Computed values

## Ne–K pair (neutral atoms, isolated), lowest electronic state found, relative to the separate atoms
scalar-relativistic LDA results
remark: not checked against measurements
E_int at R = 0.9 Å: 67.80 eV
E_int at R = 1 Å: 47.10 eV
E_int at R = 1.1 Å: 33.61 eV
E_int at R = 1.2 Å: 23.84 eV
E_int at R = 1.3 Å: 16.54 eV
E_int at R = 1.4 Å: 11.22 eV

## an isolated pair of neutral Ne and Xe atoms, lowest electronic state found, relative to the separate atoms
scalar-relativistic CCSD(T) results
remark: the same calculation in r2SCAN missed its lab check on noble gases' repulsion below 80 eV
E_int at R = 2 Å: 3.385 eV
E_int at R = 2.2 Å: 1.730 eV
E_int at R = 2.4 Å: 0.859 eV
E_int at R = 2.6 Å: 0.413 eV
E_int at R = 2.8 Å: 0.190 eV
E_int at R = 3 Å: 0.082 eV